1. Ba3SrZr4O12 (space group P42/nmc): r²SCAN energy above competing phases 10 meV/atom
2. Cs1 In2 Sb2 (space group Immm): r2SCAN+rVV10 energy above competing phases 9 meV/atom, states at Fermi level 0.15 per eV per atom
3. Bi4 Cu3 La3 (space group I$\bar{4}$3d): r²SCAN (remark: with spin-orbit coupling) energy above competing phases 43 meV/atom
4. Cs2 Cu1 Nb1 Te4 (space group Fddd): r²SCAN energy above competing phases -4 meV/atom
5. MoRe3B4 (space group P3m1): r²SCAN energy above competing phases 104 meV/atom, states at Fermi level 0.33 per eV per atom
6. Ba6SrYb2Al6O18 (space group R-3m): r²SCAN energy above competing phases 27 meV/atom
7. Bi1 Nb1 O4 (space group C2/c): HSE06 (remark: with spin-orbit coupling) energy above competing phases 45 meV/atom
8. Li3Pt4Al (space group Im-3m): r²SCAN (remark: with spin-orbit coupling) energy above competing phases 45 meV/atom
9. Au3 H1 Pt1 (space group P3m1): r²SCAN energy above competing phases 36 meV/atom, states at Fermi level 0.26 per eV per atom
10. Fe7 Ti6 (space group I4/mmm): r²SCAN energy above competing phases 23 meV/atom, states at Fermi level 0.28 per eV per atom
11. Cs3Pt3In5 (space group P-6m2): r²SCAN energy above competing phases 23 meV/atom, states at Fermi level 0.25 per eV per atom
12. Al2 B2 Ge1 O12 Sr2 Ti1 (space group P$\bar{3}$): r²SCAN energy above competing phases 34 meV/atom
13. Po1 Se3 (space group P2/m): optB86b-vdW (remark: with spin-orbit coupling) energy above competing phases 74 meV/atom
14. O4 Rb4 Sn1 (space group P2$_{1}$2$_{1}$2$_{1}$): r²SCAN energy above competing phases 24 meV/atom
15. Cs1 Ga4 Na3 Sb16 (space group Pm): r2SCAN+rVV10 energy above competing phases 28 meV/atom, cohesive energy 2.76 eV/atom
16. B1 Bi1 F4 Zn2 (space group I$\bar{4}$): HSE06 (remark: with spin-orbit coupling) energy above competing phases 37 meV/atom